Simulation summary

Formula, Space group, System, Theory, Remark, Result
RuAl, Pm-3m, "randomly placed Mo atoms on Al sites, 2.8 per 100 lattice sites, or 6% of the Al sites", DFT (PBEsol), -, typical distance from Mo to the nearest Mo 4.73 Å; typical distance from Mo to the nearest Al 2.96 Å; typical distance from Mo to the nearest Ru 2.56 Å; typical distance from Al to the nearest Al 2.96 Å; typical distance from Al to the nearest Ru 2.57 Å; typical distance from Ru to the nearest Ru 2.97 Å
structurally amorphous Al5Mo, -, melt-and-quench method, DFT (PBEsol), a learned potential made the glass, typical distance from Mo to the nearest Mo 3.23 Å; typical distance from Mo to the nearest Al 2.58 Å; typical distance from Al to the nearest Al 2.63 Å